Computed values

Crystal & System & Theory & Remark & log10(R_Ru(0001)/R_SiOCH) for uptake at 150 °C \\
\hline
clean Ru(0001) vs. methylated amorphous SiO2 as a proxy for SiOCH, with Si-CH3 and OH densities of 2.8 and 1.4 nm⁻² & initial uptake of tricarbonyl(trimethylenemethane)ruthenium after the inhibitor 1-hexyne (100 Pa; a layer with a one-molecule gap in each cell wherever it stays), 10 Pa precursor partial pressure & transition-state theory on rev-vdW-DF2//r2SCAN+rVV10 (no better than guessing on published processes) & this method missed its lab check on sticking probabilities; first steps on ideal surfaces, not a film's selectivity; one patch of a glass that a learned potential made; the slab may have a lower form; this approach missed its lab check on selectivity; uptake on Ru(0001) is rough; uptake on SiOCH may be too low & -23.2 \\